DFT results

Crystal; Case; Method; Remark; Result
amorphous SiOCN with 11% H (modelled as Si40O40N18C10H14); reaction Si-N + H2O → Si-OH + H-N of one molecule with one Si-N bond, at one 1.72 Å bond picked as typical, with the attacked Si bonded to 2 O and 2 N, and the leaving N to 3 Si at angles of 122° and 127° to the bond, in the product; r2SCAN+rVV10; "the glass is a bond-switching model; the attacked bond doesn't fully break"; "net atomic charge on the attacked Si (Bader) 3.19 e; Bader charge on the leaving N atom -2.01 e; atoms-in-molecules (AIM) net charge of the molecule's oxygen -1.41 e; net Bader charge on the transferring H 0.48 e"
a-SiN:H with 20 at.% H (Si44N62H26 model); reaction Si-H + H2S → Si-SH + H2 of one molecule with one Si-H bond, at one 1.47 Å bond picked as typical, with the attacked Si bonded to 1 H and 3 N, and the leaving H to 1 Si, at the transition state; r2SCAN+rVV10; "the glass is a bond-switching model; other bonds change too; leaves out any barrier to the bond's final parting"; "net atomic charge on the attacked Si (Bader) 2.98 e; Bader charge on the leaving H atom -0.38 e; atoms-in-molecules (AIM) net charge of the molecule's sulfur -0.42 e; net Bader charge on the transferring H 0.12 e"
a-SiCN:H with 21 at.% H (modeled as Si46N32C26H28); reaction Si-N + H2O → Si-OH + H-N of one molecule with one Si-N bond, at one 1.79 Å bond picked for a low transition state and for a low product, with the attacked Si bonded to 1 H and 3 N, and the leaving N to 3 Si at angles of 89° and 120° to the bond, in the product; r2SCAN+rVV10; the glass is a bond-switching model; "net atomic charge on the attacked Si (Bader) 3.04 e; Bader charge on the leaving N atom -2.00 e; atoms-in-molecules (AIM) net charge of the molecule's oxygen -1.47 e; net Bader charge on the transferring H 0.44 e"
hydrogenated amorphous silicon, with 10% H (modelled as H12Si108); reaction Si-H + H2 → Si-H + H2 of one molecule with one Si-H bond, at one 1.5 Å bond picked as typical, with the attacked Si bonded to H at 1.50, Si at 2.33, Si at 2.35 and Si at 2.48 Å, and the leaving H to 1 Si, with the molecule beside it, before it reacts; r2SCAN+rVV10; a learned potential made the glass; "net atomic charge on the attacked Si (Bader) 0.61 e; Bader charge on the leaving H atom -0.62 e; Bader charge of the molecule's attacking hydrogen -0.03 e; net Bader charge on the transferring H 0.00 e"
non-crystalline Si2N2O; reaction Si-O + NH3 → Si-NH2 + H-O of one molecule with one Si-O bond, at the top of the barrier, where Si bonded to 3 O and 1 N is attacked and O bonded to 2 Si (bond angle 122°) leaves, for one 1.63 Å bond chosen for a low TS; r2SCAN+rVV10; "a learned potential made the glass; the attacked bond doesn't fully break"; "net atomic charge on the attacked Si (Bader) 3.18 e; Bader charge on the leaving O atom -1.55 e; atoms-in-molecules (AIM) net charge of the molecule's nitrogen -1.58 e; net Bader charge on the transferring H 0.63 e"
organosilicate glass (SiCOH) with two methyl groups to three Si (modelled as Si27C18O45H54); reaction Si-CH3 + H2O → Si-OH + CH4 of one molecule with one Si-CH3 bond, at one 1.83 Å bond picked for a low transition state, with the attacked Si bonded to 3 O and 1 C, and the leaving C to 3 H and 1 Si at angles of 111°, 111° and 111° to the bond, before the molecule comes; r2SCAN+rVV10; the glass is a bond-switching model; "net atomic charge on the attacked Si (Bader) 3.15 e; Bader charge on the leaving C atom -0.69 e"
a-SiCN:H with 39 at.% H (modeled as Si36N22C28H54); reaction Si-H + HF → Si-F + H2 of one molecule with one Si-H bond, at one 1.49 Å bond picked for a low transition state, with the attacked Si bonded to 1 H, 2 N and 1 C, and the leaving H to 1 Si, before the molecule comes; r2SCAN+rVV10; the glass is a bond-switching model; "net atomic charge on the attacked Si (Bader) 2.89 e; Bader charge on the leaving H atom -0.69 e"
amorphous silicon oxyfluoride (SiOF) whose F atomic fraction is 7% (represented by Si36F8O68); reaction Si-F + HCl → Si-Cl + HF of one molecule with one Si-F bond, at one 1.58 Å bond picked for a low transition state, with the attacked Si bonded to F at 1.58, O at 1.61, O at 1.61 and O at 1.61 Å, and the leaving F to 1 Si, in the product; r2SCAN+rVV10; the glass is a bond-switching model; "net atomic charge on the attacked Si (Bader) 3.20 e; atoms-in-molecules (AIM) net charge of the molecule's chlorine -0.75 e"